Simulation summary

Ba₆MgPbO₂ (Fm3̄m, cubic), -1% (001) biaxial strain | r2SCAN meta-GGA | density 5.378 g/cm³ | mean distance to the nearest neighbour 2.978 Å | shortest distance from Ba to its first shell of neighbours 2.740 Å | longest distance from Ba to its first shell of neighbours 2.795 Å | strain normal to the (001) plane 0.989 %
Y₂Ni₃InGe₄ (P4̄m2, tetragonal) | r2SCAN meta-GGA | formation energy -0.62 eV per atom